First-principles data

aqueous-phase reaction between NH2OH and SiH2(OH)(AsH2) forming SiH2(OH)(ONH2) and AsH3, purely implicit solvation in pure water, undissociated molecules at 1 M by DLPNO-CCSD(T)/CBS//B3LYP-D4 plus ωB97M-V/SMD solvation (remark: checked against only a few measurements) => ΔG of reaction (25 °C) -69.3 kJ/mol
beta-silicon nitride, (Ti_{Si}–Al_{Si}) defect complex, charge -1, atom: Al with 4 N at 1.82 to 1.83 Å, part of the defect by r2SCAN => ground-state Bader charge of Al 2.42 e
amorphous 3:1:1 indium-gallium-zinc oxide, O atom (neighbours In at 2.00 Å (which has 5 O), In at 2.02 Å (5 O), In at 2.07 Å (6 O)), defect-free quenched configuration #7, spectral broadening 1 eV, measured ZnO peak used as the energy calibration standard by LAK with a full core hole on r2SCAN geometries (remark: not checked against measurements; a learned potential made the glass) => X-ray absorption cross-section σ at O K-edge peak 1 of 3 0.79 Mb, O K-edge XAS peak cross-section (peak 2 of 3) 0.86 Mb, peak absorption cross section σ_peak at the oxygen K edge (3rd peak out of 3) 0.60 Mb
clean Mo(110) surface, surface Mo atom (bonded to 10 Mo, and to Cl of the adsorbate; level with the adsorbate-free surface's top heavy atom; one of 6 alike) beside reacted WOCl4 (split into Cl3OW (on Mo) and Cl (on Mo)), coverage 0.89 × 10¹⁴ cm⁻² by r2SCAN ΔSCF on r2SCAN+rVV10 geometries (remark: its lab check passed, but had no case like this; other products may be lower) => E_B(Mo 3d5/2) (E_F = 0, calibrated to one experimental line) 227.73 eV, Mo 3d5/2 BE shift from the substrate signal -0.17 eV, Mo 3d5/2 core-level shift excluding final-state screening, relative to the same line of the substrate -0.02 eV, final-state component of the Mo 3d5/2 CLS (referenced to the substrate line) -0.15 eV
inward diffusion of O at the Co/Si-terminated CoSi2(110) surface, the most weakly bound atom of an adsorbed layer of 4.9 O atoms/nm² (4 per cell), with the others left on the surface, from its most stable site up to 2.15 Å deep to that 2.15 to 4.3 Å deep by BEEF-vdW on rescaled rev-vdW-DF2 geometries (remark: not checked against measurements; a whole plane shifted sideways, so it may depend on the slab's size; not the effective barrier, as the route passes a lower minimum that would trap the atom) => saddle-point energy relative to the initial site, ZPE not included 0.66 eV
amorphous 10:1:1 indium-gallium-zinc oxide, O atom (bonded to 3 In; 3.07 Å from the defect) at interstitial H (charge -1; as H on metal; nearest metals Zn at 1.9 Å, Ga at 2.0 Å, In at 2.1 Å, In at 3.1 Å and In at 3.1 Å) by r2SCAN (remark: such values missed their lab check; a learned potential made the glass; usually not the lowest form at this charge) => electric quadrupole coupling constant C_Q of the O-17 nucleus 5.96 MHz, quadrupolar asymmetry 0.17
otherwise H-covered 4H-SiC(11-20), reaction C2H4(g) → C2H4* (addition to dangling bonds; one C atom bonds to each site) at two top atoms that face each other across a trough (bare Si and bare C), surface cell area 1.07 nm² by r2SCAN+rVV10 (remark: not checked against measurements) => reaction energy with the separated reactants as the zero of energy, to the product -3.69 eV
decomposition of MoO2Br2* to MoO2Br* + Br* over silicon-terminated tetragonal MoSi2(112) with preadsorbed chlorine (8.1 atoms/nm²), 1.24 nm² surface supercell by RPBE//rev-vdW-DF2 (remark: the layer has a lower arrangement that the search missed; the barrier may be far too high, as the path may not begin at the reactant's lowest pose; the saddle has no imaginary mode on a rigid slab; the surface itself rearranges; the layer rearranges into a higher form than its reference, and a lower one may exist; may include a further rebuilding of the surface) => transition-state energy relative to the gas-phase reactant 3.43 eV
In2O3 (amorphous), O atom (neighbours In at 2.05 Å (which has 5 O), In at 2.07 Å (5 O), In at 2.09 Å (6 O)), defect-free quenched configuration #6, spectral broadening 1 eV, measured ZnO peak used as the energy calibration standard by r2SCAN with a full core hole (remark: not checked against measurements; a learned potential made the glass) => X-ray absorption cross-section σ at O K-edge peak 1 of 3 1.00 Mb, O K-edge XAS peak cross-section (peak 2 of 3) 0.76 Mb, peak absorption cross section σ_peak at the oxygen K edge (3rd peak out of 3) 0.40 Mb
the reaction Ni(CH2CHCH2)* → Ni* + CH2CHCH2* on Al-terminated Ni2Al3(10-11) by harmonic transition-state theory on optB88-vdW//rev-vdW-DF2 (remark: the same calculation in rev-vdW-DF2 missed its lab check on barriers) => lg(k_fwd/s⁻¹) at 200 °C 5.0, lg(k_fwd/s⁻¹) at 300 °C 6.4, lg(k_fwd/s⁻¹) at 400 °C 7.3, 300 °C reverse rate constant per site at unit coverages, log10(k/s⁻¹) 6.5
silicon in Fd-3m, interstitial Ar in the core of the full 60° dislocation, Burgers vector 1/2⟨110⟩, line along ⟨110⟩, glide plane (111), core structure: glide set, with a 5/7 ring and its core atoms paired along the line, one defect per 15.4 Å of line by r2SCAN (remark: this method missed its lab check) => segregation energy to the dislocation with E_F at VBM + 0.21 eV, sign chosen so that positive means attraction 4.91 eV, segregation energy to the dislocation with E_F at VBM + 0.34 eV, sign chosen so that positive means attraction 4.91 eV
Ni2Si in Pnma, Pd migration by the vacancy mechanism, on Ni's site, paired with a vacancy of Ni, axes b < a < c by PBEsol on r2SCAN geometries (remark: not checked against measurements; activation energies built on it missed their lab check) => migration energy along [010] 1.37 eV, upper limit of the migration energy within the (100) plane 1.37 eV, upper bound on the 3D migration barrier 1.63 eV, E_saddle,max (solute hops) − E_min (solute–vacancy pair) 0.92 eV
Ge(100)-(2×1), with one SH and one H on each dimer, and every SH on the same side of the row, band of the bend of SH bonded to Ge (the lower in wavenumber of 2 such; one mode per cell) at the reacting site before the step S-H* + HfCl4 → S-HfCl3* + HCl, 1.3 nm² cell by rev-vdW-DF2 (remark: not checked against measurements) => absolute IR intensity A per cell (E-field perpendicular to the surface) 0.1 km/mol
tantalum disilicide in P6222, phosphorus interstitial migration, path involves Si kick-out, forming P_Si by PBEsol on rescaled r2SCAN geometries (remark: not checked against measurements) => migration energy E_m along [001] excluding zero-point energy 0.66 eV, migration energy E_m along [001] including r2SCAN ZPE 0.63 eV
rutile-structured SnO2(110) after surface fluorination to 9.3 F/nm², reaction Sn* + 4 F* + 2 THF(g) → Sn vacancy + SnF4(THF)2(g) at a top Sn atom (originally bonded to 5 O and 1 F), surface unit cell of 1.29 nm² by ωB97M-V//r2SCAN+rVV10 (remark: not checked against measurements; sensitive to the slab's thickness) => overall reaction energy, normalized per atom removed 3.84 eV
the gas-phase ligand exchange Pt(acac)2 + SiCl4 → Pt(acac)Cl + SiCl3OC(CH3)(CHC(CH3)(O)), acac: acetylacetonate by PBE0-D3(BJ)//ωB97X-D3(BJ) (remark: not checked against measurements) => H(products) − H(reactants) at 298 K 135.5 kJ/mol